DFT results

Within HSE06 ΔSCF on r²SCAN+rVV10 geometries, a Mg atom (bonded to 3 C, and to 3 O of the surface) of intact adsorbed MgCp2 on pristine monoclinic HfO2(-111) (0.76 nm⁻² coverage) (remark: its lab check passed, but had no case like this; partly dissociated, with a bond stretched by over 18%; its calibration, in a metal, may not carry over) is found to have a core-level Mg 2p3/2 binding energy (from the vacuum level of the adsorbate-free surface, calibrated to one measured line) of 55.51 eV.